We ran LAK on r2SCAN geometries on an O atom (bonded to 3 In and 1 Zn; 2.60 Å from the defect) at interstitial H (charge -1; as H on metal; nearest metals In at 1.7 Å, Zn at 2.4 Å, Zn at 2.4 Å, Zn at 2.5 Å and In at 2.8 Å) in amorphous multicomponent oxide with In, Ga and Zn cations in a mole ratio of 3:1:2 (remark: such values missed their lab check; a learned potential made the glass; usually not the lowest form at this charge) and found that its C_Q(¹⁷O) is -1.15 MHz.
We ran LAK on r2SCAN geometries on an O atom (bonded to 1 In, 2 Ga and 1 Zn; to 1 In, 1 Ga and 1 Zn without the defect; 3.25 Å from the defect) at interstitial H (charge -1; as a hydroxyl; nearest metals Ga at 2.5 Å, In at 2.7 Å, Zn at 3.0 Å, In at 3.4 Å and In at 3.5 Å) in amorphous InGaZnO4 (cooled at 270 K/ps) (remark: such values missed their lab check; a learned potential made the glass; it may ionize in a larger cell; metals trap two of the electrons, and in HSE06 such forms are almost never as stable as charge +1) and found that its C_Q(¹⁷O) is 4.41 MHz.
When an O atom (bonded to 2 In and 1 Ga; 3.72 Å from the defect) at interstitial H (charge +1; as a hydroxyl; nearest metals Ga at 2.4 Å, Zn at 2.5 Å, Zn at 2.6 Å, Zn at 2.8 Å and Ga at 2.9 Å) in amorphous multicomponent oxide with In, Ga and Zn cations in a mole ratio of 1:1:2 is calculated with r2SCAN meta-GGA (remark: such values missed their lab check; a learned potential made the glass; the sign means little, as η is near 1), the C_Q(¹⁷O) is 4.06 MHz and the asymmetry parameter η of the electric field gradient tensor is 1.
When an O atom (bonded to 1 In, 1 Ga and 1 Zn; 2.56 Å from the defect) at an O vacancy holding one H (charge -1; as H on metal; the missing O was bonded to 1 In and 3 Ga; nearest metals Ga at 1.8 Å, Ga at 2.2 Å, In at 2.2 Å, Ga at 2.4 Å and Ga at 3.0 Å) in amorphous multicomponent oxide with In, Ga and Zn cations in a mole ratio of 1:3:2 is calculated with r2SCAN meta-GGA (remark: such values missed their lab check; a learned potential made the glass; metals trap two of the electrons, and in HSE06 such forms are almost never as stable as charge +1; includes a lasting rearrangement of the glass), the C_Q(¹⁷O) is 3.78 MHz and the asymmetry parameter η of the electric field gradient tensor is 0.38.
When an O atom (bonded to 4 In at 2.17 to 2.31 Å) (the higher in coupling of 2 such) in amorphous indium zinc oxide with an atomic In:Zn ratio of 5:1 (defect-free, quenched sample 2) is calculated with LAK on r2SCAN geometries (remark: such values missed their lab check; a learned potential made the glass; the sign means little, as η is near 1), the C_Q(¹⁷O) is 1.69 MHz.
We ran LAK on r2SCAN geometries on an O atom (bonded to 3 In and 1 Ga at 1.92 to 2.45 Å) in amorphous multicomponent oxide with In, Ga and Zn cations in a mole ratio of 2:1:1 (defect-free, quenched sample 3) (remark: such values missed their lab check; a learned potential made the glass) and found that its C_Q(¹⁷O) is 1.80 MHz.
We ran HSE06 on r2SCAN geometries on an O atom (bonded to 2 In, 1 Ga and 1 Zn; 3.82 Å from the defect) at interstitial H (charge -1; as a hydroxyl; nearest metals Zn at 2.6 Å, In at 2.7 Å, In at 2.7 Å, Zn at 2.9 Å and In at 2.9 Å) in amorphous multicomponent oxide with In, Ga and Zn cations in a mole ratio of 2:1:2 (remark: such values missed their lab check; a learned potential made the glass; it may ionize in a larger cell; metals trap two of the electrons, and in HSE06 such forms are almost never as stable as charge +1) and found that its C_Q(¹⁷O) is -1.85 MHz.
We ran HSE06 on r2SCAN geometries on an O atom (bonded to 3 In; 3.13 Å from the defect) at an O vacancy holding one H (charge +1; as H on metal; the missing O was bonded to 4 In; nearest metals In at 1.8 Å, In at 2.6 Å, In at 2.6 Å, In at 3.6 Å and In at 3.6 Å) in amorphous In2O3 (remark: such values missed their lab check; a learned potential made the glass; includes a lasting rearrangement of the glass) and found that its C_Q(¹⁷O) is 4.91 MHz.
We ran r2SCAN meta-GGA on an O atom (bonded to 4 In; 2.42 Å from the defect) at an O vacancy (charge 0; the missing O was bonded to 4 In; nearest metals In at 1.7 Å, In at 2.1 Å, In at 2.5 Å, In at 2.6 Å and Ga at 3.8 Å) in amorphous In-Ga oxide (In:Ga = 1:1) (remark: such values missed their lab check; a learned potential made the glass; includes a lasting rearrangement of the glass; the sign means little, as η is near 1) and found that its C_Q(¹⁷O) is -2.39 MHz and its asymmetry parameter η of the electric field gradient tensor is 0.93.
When an O atom (bonded to 3 In; 3.65 Å from the defect) at an O vacancy (charge +2; the missing O was bonded to 4 In; nearest metals In at 2.1 Å, In at 2.3 Å, In at 2.6 Å, In at 2.7 Å and Zn at 3.0 Å) in amorphous In-Zn oxide (In:Zn = 1:1) is calculated with HSE06 on r2SCAN geometries (remark: such values missed their lab check; a learned potential made the glass; includes a lasting rearrangement of the glass), the C_Q(¹⁷O) is 6.20 MHz.
We ran r2SCAN meta-GGA on an O atom (bonded to 2 Ga and 2 Zn; 2.68 Å from the defect) at an O vacancy (charge 0; the missing O was bonded to 3 Ga; nearest metals Ga at 1.5 Å, Ga at 1.7 Å, Ga at 2.7 Å, Zn at 3.1 Å and Zn at 3.2 Å) in amorphous gallium zinc oxide with an atomic Ga:Zn ratio of 1:1 (remark: such values missed their lab check; a learned potential made the glass) and found that its C_Q(¹⁷O) is -1.77 MHz and its asymmetry parameter η of the electric field gradient tensor is 0.86.
We ran r2SCAN with semicore states on an O atom (bonded to 2 In and 1 Ga at 1.87 to 2.22 Å) in amorphous multicomponent oxide with In, Ga and Zn cations in a mole ratio of 10:1:1 (defect-free, quenched sample 1) (remark: such values missed their lab check; a learned potential made the glass) and found that its C_Q(¹⁷O) is 6.59 MHz.
When an O atom (bonded to 1 In and 3 Zn at 2.01 to 2.17 Å) in amorphous multicomponent oxide with In, Ga and Zn cations in a mole ratio of 5:1:6 (defect-free, quenched sample 1) is calculated with r2SCAN with semicore states (remark: such values missed their lab check; a learned potential made the glass), the C_Q(¹⁷O) is 2.08 MHz.
We ran LAK on r2SCAN geometries on an O atom (neighbours In at 2.08 Å (which has 5 O), In at 2.20 Å (5 O), In at 2.26 Å (6 O), Zn at 2.43 Å (5 O); 2.67 Å from the defect) at interstitial H (charge -1; as H on metal; nearest metals In at 1.8 Å, Zn at 1.9 Å, Ga at 2.7 Å, In at 2.9 Å and In at 3.3 Å) in amorphous In-Ga-Zn oxide (In:Ga:Zn = 3:1:1) (remark: such values missed their lab check; a learned potential made the glass; usually not the lowest form at this charge) and found that its C_Q(¹⁷O) is -3.57 MHz and its asymmetry parameter η of the electric field gradient tensor is 0.74.
We ran LAK on r2SCAN geometries on an O atom (bonded to 3 In and 1 Ga at 1.88 to 2.32 Å) in amorphous In-Ga-Zn oxide (In:Ga:Zn = 2:2:1) (defect-free, quenched sample 4) (remark: such values missed their lab check; a learned potential made the glass; the sign means little, as η is near 1) and found that its C_Q(¹⁷O) is 3.15 MHz.
When an O atom (bonded to 3 In and 1 Ga; to 3 In without the defect; 2.66 Å from the defect) at interstitial H (charge -1; as H on metal; nearest metals In at 1.8 Å, Zn at 2.1 Å, In at 2.6 Å, Zn at 2.8 Å and In at 3.0 Å) in amorphous In-Ga-Zn oxide (In:Ga:Zn = 4:1:1) is calculated with LAK on r2SCAN geometries (remark: such values missed their lab check; a learned potential made the glass; usually not the lowest form at this charge), the C_Q(¹⁷O) is -1.29 MHz.